Computed values

| formula | space group | system | functional | average displacement of first-nearest-neighbor atoms away from the defect site [angstrom] | max. displacement of host atoms [angstrom] |
|---|---|---|---|---|---|
| zinc-blende TiC | - | neutral carbon vacancy (VC), supercell of 32 atoms | LDA | -0.025 | 0.043 |
| Sr3CaHF7 | Amm2 | neutral F vacancy (site 2 of 5), 24-atom cell | PBEsol | 0.001 | 0.052 |
| RhPb$_{2}$ | I4/mcm | neutral lead on the rhodium site (PbRh), supercell of 24 atoms | PBE | 0.142 | 0.178 |
| Pt$_{4}$CuAl$_{10}$ | I4/mmm | neutral platinum vacancy (VPt) (site 1 of 2), supercell of 30 atoms | PBE | -0.050 | 0.077 |
| SnGeO$_{4}$ | Pmn2$_{1}$ | neutral oxygen vacancy (VO) (next to 3 Sn), supercell of 24 atoms | PBEsol | -0.032 | 0.110 |
| GaAlNAs | R3m | neutral N vacancy, 28-atom cell | PBE | -0.172 | 1.678 |
| WMo$_{3}$Se$_{2}$Te$_{6}$ | P3m1 | neutral molybdenum vacancy (VMo) (site 1 of 3), supercell of 36 atoms | r²SCAN+rVV10 | 0.048 | 0.257 |
| CuCo2S4 | I41/amd | neutral Cu vacancy, 28-atom cell | PBE | 0.004 | 0.025 |
| La3Al3N2O6 | Cm | neutral La vacancy (next to 1 N and 3 O), 28-atom cell | PBEsol | 0.152 | 0.296 |
| PdNiSi$_{4}$ | R$\bar{3}$m | neutral silicon on the palladium site (SiPd), supercell of 24 atoms | PBEsol | 0.009 | 0.028 |
| Nb$_{4}$Co$_{4}$Sn$_{3}$Pb | P$\bar{4}$3m | neutral cobalt vacancy (VCo), supercell of 24 atoms | PBEsol | -0.044 | 0.134 |
| Ge3Si3N8 | R-3m | neutral N vacancy (next to 1 Ge and 3 Si), 28-atom cell | PBEsol | 0.013 | 0.136 |